Simulation summary

Compound; Space group; Case; Functional; Remark; Electron band mass [m_0]
Zn3HgSSe3; Pm, No. 6; -; r2SCAN; -; 0.11
Ag5Te2Cl; C2/m, No. 12; -; PBEsol; doubtful: it relaxed to a cell whose proportions differ from the given one's by over 8%; 0.22
Rb3SbF6; R3; -1% biaxial strain in the (0001) plane; PBEsol; -; 1.90
MgZn6S6Se; R3m, No. 160; +2% biaxial strain in the (0001) plane, other dimensions held; r2SCAN; -; 0.19
Ag2PbSnO4; P-6m2, No. 187; -; r2SCAN; -; 0.45
AlGa3Si4O14; P1, No. 1; -; PBEsol; -; 0.41
C16H12N8Se2; P-1, No. 2; -; rVV10; doubtful; 6.31
SrHfTeO6; P312, No. 149; -; r2SCAN; -; 0.54
NaFeAlH6; P312, No. 149; -; PBEsol; -; 1.06
Li4YSc3Te8; C2/m, No. 12; -; r2SCAN; -; 0.43
LiNbIrGa; F-43m, No. 216; -; vdW-DF-C09; -; 0.27
C14H8Se2; Pbca; -; N12; doubtful; 3.48
As2O3; R3m; -2% uniaxial strain along [1-100]; rVV10; doubtful: it relaxed to a cell whose proportions differ from the given one's by over 8%; 0.43
SrO2; Pnma, No. 62; -; rMS-RPBEl; doubtful: the k-points may have missed a band edge, or a crossing of bands; 1.15
CaSnN2; Pmmn; -; HLE17; -; 0.25
AlB4N5; I-4, No. 82; -; TPSS; -; 0.40
C2H8CdI2N4Se2; P2_1/c, No. 14; on the lattice of C2H8CdI2N4S2; SG4; -; 0.71
Ba2Ag2Bi2Se3S3; Pm, No. 6; -; PBEsol; -; 0.32
Ca4SbS2Cl; I4/mmm, No. 139; -; OFR2; doubtful; 0.42
Mg2PbZnS4; Pm, No. 6; -; PBEsol; -; 0.50
Cd4Mg3ZnS2Te6; Cm, No. 8; +4.5% shear strain between [010] and [100]; r2SCAN; -; 0.16
C5H8F4N2O; C2/c; +0.75% biaxial strain in the (001) plane; r²SCAN+D3(BJ); doubtful; 2.71
SrGaTaO5; C2/c, No. 15; -1.5% uniaxial strain along [010]; r2SCAN; -; 0.76
Pb3Cd2S4Se; R3m; -; PBEsol; doubtful; 0.20